We ran ωB97M-V//ωB97X-D3(BJ) on the Cr(CO)5⁺ + NH3 + 2e⁻ channel in electron ionization of gas-phase Cr(CO)5(NH3) (remark: not checked against measurements; far from the other functionals; the double hybrid and the other functionals disagree; a ground state's spin is unsure) and found that its thermochemical reaction threshold ΔE(0 K) is 8.59 eV.
We ran r²SCAN-D4//ωB97X-D3(BJ) on the gas-phase dissociative ionization e⁻ + LaH(NMe2)2 → La(NMe2)2 + H⁺ + 2 e⁻ (remark: not checked against measurements) and found that its thermochemical reaction threshold ΔE(0 K) is 16.42 eV.
When the gas-phase dissociative electron attachment e⁻ + Se(NEt2)(OH) → Se(OH)⁻ + NEt2 is calculated with B2GP-PLYP-D3(BJ)//ωB97X-D3(BJ) (remark: not checked against measurements), the thermochemical reaction threshold ΔE(0 K) is 0.54 eV.
When the gas-phase dissociative ionization e⁻ + MnCp(CO)2(PF3) → Mn(CO)2(PF3) + Cp⁺ + 2 e⁻ is calculated with ωB97M-V//ωB97X-D3(BJ) (remark: not checked against measurements; the double hybrid and the other functionals disagree), the thermochemical reaction threshold ΔE(0 K) is 13.09 eV.
When the gas-phase ion-pair formation e⁻ + YCl3(SMe2) → YCl3⁻ + Me2S⁺ + e⁻ is calculated with CCSD(T)//ωB97X-D3(BJ) (remark: not checked against measurements), the thermochemical reaction threshold ΔE(0 K) is 8.38 eV.
We ran CCSD(T)//ωB97X-D3(BJ) on the electron-impact fragmentation of Zn(SiCl3)Cl gas into the anion ZnCl⁻ and the cation SiCl3⁺ (remark: not checked against measurements) and found that its thermochemical reaction threshold ΔE(0 K) is 8.85 eV.
We ran PBE0-D3(BJ)//ωB97X-D3(BJ) on the gas-phase ion-pair formation e⁻ + AsMe2(NiPr2) → AsMe(NiPr2)⁺ + CH3⁻ + e⁻ (remark: not checked against measurements) and found that its thermochemical reaction threshold ΔE(0 K) is 8.72 eV.
We ran ωB97M-V//ωB97X-D3(BJ) on the gas-phase ion-pair formation e⁻ + W(CO)4(NCMe) → W(CO)4⁻ + MeCN⁺ + e⁻ (NCMe: acetonitrile) (remark: not checked against measurements) and found that its thermochemical reaction threshold ΔE(0 K) is 11.67 eV.
We ran r²SCAN-D4//ωB97X-D3(BJ) on the gas-phase dissociative ionization e⁻ + Ti(NMe2)2 → Ti(NMe2) + NMe2⁺ (rearranged) + 2 e⁻ (remark: not checked against measurements; a ground state's spin is unsure) and found that its thermochemical reaction threshold ΔE(0 K) is 9.47 eV.
When the gas-phase dissociative ionization e⁻ + RuCp2 → RuCp + Cp⁺ + 2 e⁻ is calculated with CCSD(T)//ωB97X-D3(BJ) (remark: not checked against measurements), the thermochemical reaction threshold ΔE(0 K) is 14.67 eV.
When the electron-impact fragmentation of Cr(CO)5(N2) gas into the anion Cr(CO)5⁻ and the cation N2⁺ is calculated with PBE0-D3(BJ)//ωB97X-D3(BJ) (remark: not checked against measurements), the thermochemical reaction threshold ΔE(0 K) is 14.45 eV.
We ran r²SCAN-D4//ωB97X-D3(BJ) on the gas-phase dissociative ionization e⁻ + SnCl(NMe2)2 → SnCl(NMe2) + NMe2⁺ (rearranged) + 2 e⁻ (remark: not checked against measurements) and found that its thermochemical reaction threshold ΔE(0 K) is 6.73 eV.